Computed values

- CH2CH2OH adsorbed on Ru(0001) precovered with 1.9 (MeCp) per nm², 1.59 nm² cell: RPBE//rev-vdW-DF2 (remark: the same calculation in rev-vdW-DF2 missed its lab check on clean surfaces; the clean surface's cell may differ in width) change in adsorption energy relative to the clean surface (positive = weaker binding) 0.20 eV